[r2SCAN meta-GGA] calcium magnesium arsenide (CaMg2As2) (space group P-3m1), (10-11) surface: valence band maximum below the vacuum level = 4.0 eV
[r2SCAN+U] SrV2O6 (strontium metavanadate) (space group Pnma), (001) surface: valence band maximum below the vacuum level = 7.1 eV
[r2SCAN meta-GGA] Ba2YFe3O8 (space group P4/mmm), (100) surface: valence band maximum below the vacuum level = 4.4 eV
[r2SCAN+rVV10] cubic barium fluoride (111) surface (space group Fm-3m): valence band maximum below the vacuum level = 7.7 eV
[r2SCAN meta-GGA] K2Ti2O5 (potassium dititanate) (space group C2/m), (001) surface: valence band maximum below the vacuum level = 5.3 eV
[r2SCAN meta-GGA] antifluorite dirubidium oxide (111) surface: valence band maximum below the vacuum level = 1.7 eV
[r2SCAN meta-GGA] NaP5 (space group Pnma), (110) surface: valence band maximum below the vacuum level = 5.1 eV